Sn3Ag3Se8 in R-3m / r2SCAN+rVV10 / band centre from the Fermi level (filled shells, Se 4p) -2.99 eV
InCu2SeS2 in Cc / r2SCAN / band centre from the Fermi level (filled shells, Se 4p) -3.20 eV / electrons per atom (filled shells, S 3p) 4.8 / band centre from the Fermi level (filled shells, S 3p) -3.74 eV
LaB2C2 in P4/mbm / r2SCAN / band centre from the Fermi level (filled shells, C 2p) -4.98 eV
La4AsPSe2 in P2/m / r2SCAN+rVV10 / band centre from the Fermi level (filled shells, As 4p) -2.56 eV / electrons per atom (filled shells, P 3p) 3.8 / band centre from the Fermi level (filled shells, P 3p) -2.63 eV / electrons per atom (filled shells, Se 4p) 4.5 / band centre from the Fermi level (filled shells, Se 4p) -4.16 eV
Ba2La3S6 in C2/m / r2SCAN+rVV10 / band centre from the Fermi level (filled shells, S 3p) -3.95 eV
TiInTe2 in P-3m1 / r2SCAN+rVV10 / band centre from the Fermi level (filled shells, Te 5s) -11.62 eV / electrons per atom (filled shells, Te 5p) 4.4 / band centre from the Fermi level (filled shells, Te 5p) -3.23 eV
BiGa4Sb2Te in I-42m / r2SCAN+rVV10 / band centre from the Fermi level (filled shells, Te 5s) -12.96 eV / electrons per atom (filled shells, Te 5p) 4.1 / band centre from the Fermi level (filled shells, Te 5p) -4.56 eV
CmCu2P2 in P-3m1 / r2SCAN / band centre from the Fermi level (filled shells, P 3p) -3.23 eV
Y8Ge3Te5 in R-3m / r2SCAN+rVV10 / band centre from the Fermi level (filled shells, Te 5s) -12.42 eV / electrons per atom (filled shells, Te 5p) 4.6 / band centre from the Fermi level (filled shells, Te 5p) -4.08 eV
CuBiBa2S5 in Cmc2_1 / r2SCAN+rVV10 / band centre from the Fermi level (filled shells, Cu 3d) -3.07 eV / electrons per atom (filled shells, S 3p) 5.0 / band centre from the Fermi level (filled shells, S 3p) -1.95 eV
Np2MnRb2Te6 in C2/m / r2SCAN+rVV10 / band centre from the Fermi level (filled shells, Np 5f) -0.93 eV / electrons per atom (filled shells, Te 5s) 1.7 / band centre from the Fermi level (filled shells, Te 5s) -10.41 eV / electrons per atom (filled shells, Te 5p) 4.6 / band centre from the Fermi level (filled shells, Te 5p) -1.99 eV
La6GeP4 in Cmcm / r2SCAN+rVV10 / band centre from the Fermi level (filled shells, Ge 4p) -1.25 eV / electrons per atom (filled shells, P 3p) 3.8 / band centre from the Fermi level (filled shells, P 3p) -2.37 eV
MnRbP2S7 in C2 / r2SCAN+rVV10 / band centre from the Fermi level (filled shells, S 3p) -3.25 eV
Y6SbS5 in C2/m / r2SCAN / band centre from the Fermi level (filled shells, S 3p) -5.44 eV
Cu2NiAlS4 in C2 / r2SCAN / band centre from the Fermi level (filled shells, S 3p) -3.86 eV
hafnium lead carbide MAX phase / r2SCAN / band centre from the Fermi level (filled shells, C 2p) -4.10 eV